DFT results

With rev-vdW-DF2, we obtain for PdNb2Te5Se [Cm] (remark: doubtful: it includes the strain energy of another functional's geometry) a mixing energy relative to PdNb2Se6 and PdNb2Te6 in the C2/m structure of 8.585 meV atom⁻¹.